Simulation summary

Compound; Space group; Functional; Result
BaAu2S2; I41/amd, tetragonal; r2SCAN+rVV10; "number of electrons in occupied 5p states per Ba atom 6.0; Ba 5p-band center vs. VBM (occupied states) -12.45 eV; number of electrons in occupied 5d states per Au atom 9.6; Au 5d-band center vs. VBM (occupied states) -2.95 eV; number of electrons in occupied 3p states per S atom 5.0; S 3p-band center vs. VBM (occupied states) -2.79 eV"
Ba3La2PuTe6; C2/m, monoclinic; r2SCAN+rVV10; "number of electrons in occupied 5f states per Pu atom 5.7; centre of gravity of the occupied Pu 5f states with respect to the Fermi energy -0.67 eV; number of electrons in occupied 5s states per Te atom 1.7; centre of gravity of the occupied Te 5s states with respect to the Fermi energy -11.85 eV; number of electrons in occupied 5p states per Te atom 4.8; centre of gravity of the occupied Te 5p states with respect to the Fermi energy -3.57 eV"
CsSeO2Cl; P21/m, monoclinic; r2SCAN meta-GGA; "number of electrons in occupied 5p states per Cs atom 6.0; Cs 5p-band center vs. VBM (occupied states) -6.11 eV; number of electrons in occupied 4p states per Se atom 2.3; Se 4p-band center vs. VBM (occupied states) -4.43 eV; number of electrons in occupied 3p states per Cl atom 5.5; Cl 3p-band center vs. VBM (occupied states) -1.46 eV"
Sc2Se; P63/mmc, hexagonal; r2SCAN meta-GGA; "number of electrons in occupied 3d states per Sc atom 1.8; centre of gravity of the occupied Sc 3d states with respect to the Fermi energy -1.79 eV; number of electrons in occupied 4p states per Se atom 4.8; centre of gravity of the occupied Se 4p states with respect to the Fermi energy -4.55 eV"
Gd4Co3Ga16; P4/mmm, tetragonal; r2SCAN meta-GGA; "number of electrons in occupied 5d states per Gd atom 2.5; centre of gravity of the occupied Gd 5d states with respect to the Fermi energy -2.90 eV; number of electrons in occupied 4f states per Gd atom 7.0; centre of gravity of the occupied Gd 4f states with respect to the Fermi energy -5.11 eV; number of electrons in occupied 3d states per Co atom 8.0; centre of gravity of the occupied Co 3d states with respect to the Fermi energy -1.70 eV"
Cs2TlYbF6; Fm-3m; r2SCAN meta-GGA; "number of electrons in occupied 5p states per Cs atom 5.9; Cs 5p-band center vs. VBM (occupied states) -7.20 eV; number of electrons in occupied 6s states per Tl atom 1.8; Tl 6s-band center vs. VBM (occupied states) -2.47 eV; number of electrons in occupied 6p states per Tl atom 0.5; Tl 6p-band center vs. VBM (occupied states) -4.22 eV"
Ta6CoRu5; C2/m; r2SCAN meta-GGA; "number of electrons in occupied 5d states per Ta atom 3.9; centre of gravity of the occupied Ta 5d states with respect to the Fermi energy -2.98 eV; number of electrons in occupied 3d states per Co atom 7.7; centre of gravity of the occupied Co 3d states with respect to the Fermi energy -2.64 eV; number of electrons in occupied 4d states per Ru atom 7.3; centre of gravity of the occupied Ru 4d states with respect to the Fermi energy -3.11 eV"
Y4AuGaO; Cmcm, orthorhombic; r2SCAN meta-GGA; "number of electrons in occupied 4p states per Ga atom 2.7; centre of gravity of the occupied Ga 4p states with respect to the Fermi energy -1.59 eV; number of electrons in occupied 2p states per O atom 4.9; centre of gravity of the occupied O 2p states with respect to the Fermi energy -6.07 eV"